Calculated properties

Task: estimate the rev-vdW-DF2 result for Al/Co-terminated CoAl(110) with adsorbed Al(CH3)2Cl2 (remark: a bond is so stretched that an adsorbate may be little more than its pieces; a pose with a barely broken bond is lower; some starts fell apart, so it may be short-lived).
Answer: shortest adsorbate-to-substrate Al–Co bond distance 2.59 Å, shortest adsorbate-surface Al-Al bond length 2.94 Å, shortest adsorbate-to-substrate Cl–Co bond distance 2.34 Å, shortest adsorbate-to-substrate Cl–Al bond distance 2.47 Å and d(Al–C) in the adsorbate 1.98 Å